- gas-phase dissociative electron attachment e⁻ + SnMe(NH2) → Sn(NH2)⁻ + CH3: CCSD(T)//ωB97X-D3(BJ) (remark: not checked against measurements) thermochemical threshold energy at 0 K 1.87 eV
- the gas-phase dissociative ionization e⁻ + TiFCl3 → TiCl3⁺ + F + 2 e⁻: r²SCAN-D4//ωB97X-D3(BJ) (remark: not checked against measurements) thermochemical threshold energy at 0 K 14.44 eV
- electron-impact fragmentation of SnS2 gas into the cation SnS⁺ and the atomic anion S⁻: CCSD(T)//ωB97X-D3(BJ) (remark: not checked against measurements) thermochemical threshold energy at 0 K 9.50 eV
- gas-phase dissociative ionization e⁻ + SiPhF2 → SiF2⁺ + Ph + 2 e⁻: r²SCAN-D4//ωB97X-D3(BJ) (remark: not checked against measurements) thermochemical threshold energy at 0 K 12.76 eV
- the gas-phase dissociative ionization e⁻ + Zr(OEt) → Zr⁺ + OEt + 2 e⁻: ωB97M-V//ωB97X-D3(BJ) (remark: not checked against measurements; an atom's spin-orbit lowering may be too small; a structure keeps a stray imaginary mode) thermochemical threshold energy at 0 K 11.27 eV
- the gas-phase dissociative electron attachment e⁻ + InH2(hmds) → InH2 + hmds⁻, hmds: bis(trimethylsilyl)amido: ωB97M-V//ωB97X-D3(BJ) (remark: not checked against measurements) thermochemical threshold energy at 0 K 0.92 eV
- electron-impact ion-pair formation from gas-phase InCl2(OH2) producing InCl2⁻ and H2O⁺: ωB97M-V//ωB97X-D3(BJ) (remark: not checked against measurements) thermochemical threshold energy at 0 K 9.80 eV
- gas-phase dissociative ionization e⁻ + c-C4H7F → C4H7⁺ (SMILES [CH]1CCC1) + F + 2 e⁻, parent molecule: fluorocyclobutane: CCSD(T)//ωB97X-D3(BJ) thermochemical threshold energy at 0 K 11.88 eV